{"formula": "AsCdCsSe3", "sg": "#14", "case": "H_i", "xc": "DFT-HSE06", "remark": "further charges may be stable", "transition level above valence band (+1/-1) [eV]": 1.65, "transition level below conduction band (+1/-1) [eV]": 1.18}
{"formula": "Ca2SiS4", "sg": "Pnma", "case": "N on S's site, site 4c at 0.05 0.25 0.72", "xc": "r2SCAN with HSE06 band edges", "unpaired electrons (charge +2)": 1, "unpaired electrons (charge +1)": 0.00, "unpaired electrons (charge 0)": 1, "unpaired electrons (charge -1)": 0.00}